Calculated properties

Crystal & Space group & Case & Method & Remark & εs & measured \\
\hline
ZnCdCl4 & P2221 & - & r²SCAN & - & 5.8 & - \\
RbCdSbBr3Cl3 & P1 & - & r²SCAN & - & 12.1 & - \\
Sr2Ga2Si2PN5 & P1 & - & r²SCAN & - & 13.8 & - \\
orthorhombic BaSi2 & Pnma & -2% [010] uniaxial strain & r²SCAN & doubtful & 17.2 & - \\
Sc2InAlN4 & C2/m & - & GGA-PBEsol & - & 42.2 & - \\
Ga2Te3 & I4_1md & +1.5% biaxial strain in (001), no Poisson relaxation & GGA-PBEsol & doubtful & 10.7 & - \\
LiZn2InO4 & I-42m & - & r²SCAN & - & 8.5 & - \\
InGaB2N4 & Amm2 & +1.2% [010] uniaxial strain & r²SCAN & - & 96.5 & - \\
LiNbO3-type ZnTiO3 & R3c & -3% (0001) biaxial strain & GGA-PBEsol & - & 30.5 & unstrained ZnTiO3 (R-3): static permittivity = 19 (microwave dielectric resonator) \\
ZnN6 & C2 & -0.8% (001) biaxial strain & GGA-PBEsol & - & 5.2 & - \\
AgZn2GaS4 & I-42m & - & GGA-PBEsol & - & 9.6 & - \\
SrAl2O4 & C2 & +1.5% (010) biaxial strain & GGA-PBEsol & - & 11.8 & - \\